DFT results

PBE predicts that the (111) surface of Ni (Fm-3m) (6.0 Å film) (remark: doubtful: it includes the strain energy of another functional's geometry) has a specific surface energy of 1.91 J/m². In the lab, Ni (Fm-3m) shows a mean surface energy of 1.86 J/m² (in ultra high vacuum or helium).

CHGNet 0.3.0 (machine-learned potential) predicts that the (100) face of tetragonal BaCoFeAs2 (#119) (7.7 Å thick film) has a specific surface energy of 0.47 J/m².

PET-OMAD-S (machine-learned potential) predicts that the (11-20) face of trigonal MgCdAsCl (#156) (8.8 Å thick film) has a specific surface energy of 0.17 J/m².

r2SCAN gives the (0001) face of C40 vanadium disilicide (#181) (4.2 Å thick film) (remark: doubtful: it includes the strain energy of another functional's geometry) a specific surface energy of 2.22 J/m².

EAM (force field) gives the (110) face of orthorhombic Al2Cu (#47) (4.3 Å thick film) a specific surface energy of 1.16 J/m².

PBE predicts that the (100) face of Th2S3-type titanium(III) oxide (15.8 Å thick film) has a specific surface energy of 1.24 J/m².

LDA gives the (110) face of cubic lithium aluminum hydride (#215) (8.5 Å thick film) (remark: doubtful: it includes the strain energy of another functional's geometry) a specific surface energy of 0.29 J/m².

revPBE gives the (100) face of orthorhombic In3P2As (#44) (8.3 Å thick film) (remark: doubtful: it includes the strain energy of another functional's geometry) a specific surface energy of 0.44 J/m².

PET-OMAD-S (machine-learned potential) gives the (11-20) surface of MoP (P-6m2) (8.1 Å film) a specific surface energy of 2.56 J/m².

r2SCAN predicts that the (010) surface of B5N2P3 (Imm2) (14.8 Å film) (remark: doubtful: it includes the strain energy of another functional's geometry) has a specific surface energy of 1.74 J/m².

PET-MAD-S 1.6 (machine-learned potential) gives the (110) face of tetragonal GaSnTe2 (#123) (9.1 Å thick film) a specific surface energy of 0.26 J/m².

PET-MAD-S 1.6 (machine-learned potential) predicts that the (110) surface of β-HgS (F-43m) (4.2 Å film) has a specific surface energy of 0.20 J/m².

r2SCAN predicts that the (010) face of orthorhombic PdNiGeSi (#31) (10.9 Å thick film) has a specific surface energy of 1.50 J/m².

PBEsol gives the (10-10) face of hexagonal RbFeCl3 (#194) (12.2 Å thick film) a specific surface energy of 0.08 J/m².

revPBE gives the (100) surface of GaAl2As3 (I-4m2) (8.1 Å film) (remark: doubtful: it includes the strain energy of another functional's geometry) a specific surface energy of 0.61 J/m².

optB88-vdW predicts that the (11-20) surface of HfZrN2 (P-6m2) (6.3 Å film) (remark: doubtful: it includes the strain energy of another functional's geometry) has a specific surface energy of 2.76 J/m².

PET-OMat-S (machine-learned potential) gives the (100) face of monoclinic HfTiGeSi3 (#5) (4.3 Å thick film) a specific surface energy of 1.27 J/m².

PBE predicts that the (001) surface of FeCo2Se4 (C2/m) (16.1 Å film) has a specific surface energy of 0.98 J/m².

PBE gives the (0001) face of hexagonal WRh3 (#194) (8.8 Å thick film) a specific surface energy of 2.41 J/m².

r2SCAN gives the (010) face of orthorhombic CoWP (#62) (3.8 Å thick film) (remark: doubtful: it includes the strain energy of another functional's geometry) a specific surface energy of 2.43 J/m².

RPBE gives the (0001) face of trigonal LiAg2 (#164) (20.5 Å thick film) a specific surface energy of 0.39 J/m².

WC gives the (11-20) face of rhombohedral lithium niobate (#161) (10.4 Å thick film) (remark: doubtful: it includes the strain energy of another functional's geometry) a specific surface energy of 1.11 J/m².

PBE gives the (001) face of cubic zirconium nitride (6.9 Å thick film) a specific surface energy of 1.38 J/m².

LDA gives the (110) face of tetragonal CoCuAl2 (#123) (6.1 Å thick film) (remark: doubtful: it includes the strain energy of another functional's geometry) a specific surface energy of 2.10 J/m².

PBE predicts that the (11-20) face of rhombohedral Al2CS (#160) (6.8 Å thick film) (remark: doubtful: it includes the strain energy of another functional's geometry) has a specific surface energy of 1.02 J/m².

LDA gives the (001) face of orthorhombic TaFeP (#62) (13.7 Å thick film) (remark: doubtful: it includes the strain energy of another functional's geometry) a specific surface energy of 3.70 J/m².

PBE gives the (010) face of orthorhombic zinc metatitanate (#33) (10.2 Å thick film) a specific surface energy of 1.00 J/m².

PBEsol gives the (100) face of tetragonal ordered Cd0.6Hg0.4Te (#119) (6.9 Å thick film) a specific surface energy of 0.25 J/m².

PET-OMat-S (machine-learned potential) predicts that the (001) face of orthorhombic cesium triiodide (#62) (10.1 Å thick film) has a specific surface energy of 0.05 J/m².

PET-OMAD-S+D3(BJ) (machine-learned potential) predicts that the (11-20) face of rhombohedral ordered Ga0.5Al0.5Sb (#160) (10.9 Å thick film) has a specific surface energy of 0.82 J/m².

PBEsol predicts that the (11-20) surface of CGeSi6 (P3m1) (7.4 Å film) (remark: doubtful: it includes the strain energy of another functional's geometry) has a specific surface energy of 0.86 J/m².

PBEsol predicts that the (11-20) face of AlB2-type titanium diboride (10.6 Å thick film) has a specific surface energy of 4.46 J/m².